Calculated properties

Within HSE, HgAcIO₆ in P312 is found to have a computed Eg of 3.1 eV.
MnLiBr₄ in P-1 was studied in r2SCAN+U+rVV10, where its minimum Mn–Br interatomic distance equals 2.47 Å and its minimum Li–Br interatomic distance equals 2.63 Å.
Co₂YGeSi in I4mm was studied in r²SCAN, where its average Bader charge of Y equals 1.72 e, its average Bader charge of Co equals -0.50 e, its average Bader charge of Ge equals -0.62 e and its average Bader charge of Si equals -0.11 e.
Ga₄In₃Ba₂Ge in P-4m2 was studied in r²SCAN, where its 450 nm reflectance equals 61 %, its 550 nm reflectance equals 58 %, its 633 nm reflectance equals 58 % and its 650 nm reflectance equals 58 %.
AgZn5Al in C2/c was studied in r²SCAN, where its Ag 4d PDOS at EF (states/eV/Ag atom) equals 0.037, its Zn 3d PDOS at EF (states/eV/Zn atom) equals 0.007 and its Al 3p PDOS at EF (states/eV/Al atom) equals 0.33.
IrPtZn2 in P4/mmm was studied in r²SCAN, where its V/N equals 14 Å³ per atom.
Within r²SCAN, V7Au in Pm-3 is found to have a V 3d PDOS at EF (states/eV/V atom) of 1.22 and an Au 5d PDOS at EF (states/eV/Au atom) of 0.21.
ScRhPtCu in Pmmm was studied in r²SCAN, where its bulk resistivity times mean free path along the axis where the product is largest equals 16.7 ×10⁻¹⁶ Ω m².
HfV6Sn6 in P6/mmm was studied in r²SCAN, where its net spin moment with SOC equals 0.74 μB per formula unit.
Within r2SCAN+rVV10, Pb₃SI₃Br in P2₁/m is found to have a shear elastic modulus of 10.2 GPa, an E-modulus of 26.7 GPa, a Poisson ratio (ν) of 0.31, a density of 6.64 g/cm^3, a bulk modulus of 22.7 GPa and a universal anisotropy of 0.43.
potassium hexahydridoplatinate (K₂PtH₆) in Fm-3m was studied in r²SCAN, where its B/G equals 1.83, its longitudinal wave speed cL equals 3.02 km s⁻¹, its transverse speed of sound equals 1.70 km s⁻¹, its average sound velocity equals 1.89 km s⁻¹, its T_Debye equals 229 K and its κL,min equals 0.59 W/m·K.
Within r²SCAN, TaAg₆F₁₂ in R-3 is found to have a computed electronic band gap Eg with SOC included of 0.00 eV.
Within r²SCAN, ordered In₀.₆Ga₀.₄ in C2/c is found to have a bulk resistivity times mean free path along the axis where the product is largest of 14.5 ×10⁻¹⁶ Ω m².
AgCuIn2Te4 in I-42m was studied in r2SCAN+rVV10, where its silver electric field gradient (Vzz) equals 0.52 ×10²¹ V/m², its ηQ(Ag) equals 0.00, its copper electric field gradient (Vzz) equals -1.08 ×10²¹ V/m², its ηQ(Cu) equals 0.00, its absolute value of eQV_zz/h at the copper nucleus equals 5.77 MHz and its highest Cu NQR frequency equals 2.88 MHz.
Cu₅Ni₂La₅ in C2/m was studied in r²SCAN, where its imaginary part of the interband dielectric function at 3 eV equals 9.5 and its imaginary part of the interband dielectric function at 5 eV equals 5.5.
Sr2MgPuO6 in P21/c was studied in r²SCAN, where its V/N equals 13 Å³ per atom.